Simulation summary

DyAgSi in No. 189 was studied in r2SCAN, where its light transmittance τ$_v$ of a layer of thickness 200 nm under daylight illumination equals 0.00 %, its plasmonic quality factor −ε$_1$/ε$_2$ at 555 nm equals 0.00, its reflectance R at λ = 555 nm equals 46 % and its ΔR between polarizations at 555 nm equals 5 points.

Sr3Zn2As4 in C2/m was studied in r2SCAN, where its light transmittance τ$_v$ of a layer of thickness 200 nm under daylight illumination equals 4 %, its plasmonic quality factor −ε$_1$/ε$_2$ at 555 nm equals 0.00, its reflectance R at λ = 555 nm equals 36 % and its ΔR between polarizations at 555 nm equals 4 points.